Task: estimate the r²SCAN+rVV10 result for CsKSnSe2S (space group C2/m).
Answer: average electron effective mass 0.58 m_0

Task: estimate the r²SCAN+rVV10 result for BiGaTe2 (space group R-3m).
Answer: average electron effective mass 0.18 m_0

Task: estimate the r²SCAN+rVV10 result for rock salt RbCl (space group Fm-3m).
Answer: average electron effective mass 0.43 m_0
In experiments on it, the electron mass is 1.04 m_e (rock salt, polaron mass).

Q: What does r²SCAN+U give for FePO4 (space group P-1)?
A: The average electron effective mass is 42.00 m_0.

Q: What does r²SCAN+rVV10 give for Cs4CeSm3S8 (space group R-3m)?
A: The average electron effective mass is 0.55 m_0.

Q: What does r²SCAN give for LaSe2F (space group C2/m)?
A: The average electron effective mass is 0.36 m_0.

Q: What does r²SCAN give for Li4Y3SbS8 (space group R-3m)?
A: The average electron effective mass is 0.63 m_0.

Task: estimate the r²SCAN+rVV10 result for C16H20Cl2NiO10 (space group P-1).
Answer: average electron effective mass 30.00 m_0